{"compound": "N-incorporated SiO2 on the polar surfaces of 4H-SiC", "system": "O vacancy (charge 0; 0.6 Å into the amorphous SiO2 from the interface at the C face (000-1) of 4H-SiC; nearest its centre are Si at 1.0 Å, C at 1.2 Å and O at 1.8 Å) in a stack", "method": "PBEsol on HSE06 geometries", "remark": "atoms' shifts narrowly missed their lab check; one small model of the interface; a lower structure may be missing", "Si 2p ΔBE due to the defect (initial state, single atom, r = 1.0 Å from the defect centre) [eV]": 0.35, "C 1s ΔBE due to the defect (initial state, single atom, r = 1.2 Å from the defect centre) [eV]": -1.03, "O 1s ΔBE due to the defect (initial state, single atom, r = 1.8 Å from the defect centre) [eV]": 0.07, "O 1s ΔBE due to the defect (initial state, single atom, r = 2.3 Å from the defect centre) [eV]": 0.08, "O 1s ΔBE due to the defect (initial state, single atom, r = 2.4 Å from the defect centre) [eV]": -0.01, "Si 2p ΔBE due to the defect (initial state, single atom, r = 2.5 Å from the defect centre) [eV]": 0.33}
{"compound": "Si(001) with an overlayer of Si4O5N2", "system": "Si dangling bond (backed by two N and one O) with added Cl (charge 0; 4.2 Å into the amorphous Si4O5N2 from the interface; nearest its centre are Cl at 1.0 Å, Si at 1.0 Å and O at 2.1 Å) in a stack", "method": "PBEsol on HSE06 geometries", "remark": "atoms' shifts narrowly missed their lab check; one small model of the interface", "Si 2p ΔBE due to the defect (initial state, single atom, r = 3.6 Å from the defect centre) [eV]": -0.03, "O 1s ΔBE due to the defect (initial state, single atom, r = 3.7 Å from the defect centre) [eV]": -0.08, "defect-induced Si 2p core-level binding energy shift (initial-state approximation, single atom at 3.7 Å from the defect centre, lower-valued of 2 groups there) [eV]": -0.03, "defect-induced Si 2p BE shift without final-state effects (one atom 3.7 Å from the defect center, higher signed value of the 2 site types there) [eV]": 0.15, "N 1s ΔBE due to the defect (initial state, single atom, r = 3.9 Å from the defect centre) [eV]": 0.04, "O 1s ΔBE due to the defect (initial state, single atom, r = 4.3 Å from the defect centre) [eV]": 0.03}